DFT results

Calculations on In4Bi3Sb [P-43m] with LDA yield a mixing enthalpy with respect to F-43m InSb and F-43m InBi of 3.496 meV atom⁻¹.